DFT results

Task: estimate the MACE-MPA-0 (machine-learned potential) result for tetragonal MnRu3Sn8 (No. 89) (remark: doubtful: the cell and its end members may not have kept one structure).
Answer: mixing enthalpy with respect to I4/mcm MnSn2 and I4/mcm RuSn2 -11.14 meV per atom